Calculations on Cd3ZnS4 (P-43m) with an optimally tuned hybrid with spin-orbit coupling yield a calculated band gap of 2.87 eV.
Calculations on the (100) surface of Al$_{4}$Gd (No. 74) with DFT (r2SCAN) yield a surface energy of 1.21 J/m2.
Calculations on ZnRh$_{2}$Ge (No. 225) with DFT (r2SCAN) yield a density of 10.59 g/cm³, an energy above competing phases of 49 meV/atom, a cohesive energy of 4.56 eV/atom and a states at Fermi level of 0.35 per eV per atom.
Calculations on the (10$\bar{1}$1) surface of Pt$_{2}$La$_{3}$ (No. 148) with DFT (r2SCAN) yield an adsorption energy of O by r2SCAN of -3.38 eV, an adsorption energy of CO by r2SCAN of -2.81 eV and an adsorption energy of O less that of CO by r2SCAN of -0.567 eV.